First-principles data

Crystal & Case & Functional & Remark & ¹⁷O quadrupolar coupling constant C_Q [MHz] & Quadrupolar asymmetry parameter η_Q \\
\hline
amorphous InGaZnO4 (cooled at 3 K/ps) & O atom (bonded to 2 In and 2 Zn; 2.95 Å from the defect) at interstitial H (charge +1; as a hydroxyl; nearest metals Zn at 2.4 Å, Zn at 2.4 Å, In at 2.6 Å, Zn at 2.7 Å and In at 2.9 Å) & r2SCAN & such values missed their lab check; a learned potential made the glass & 2.76 & 0.48 \\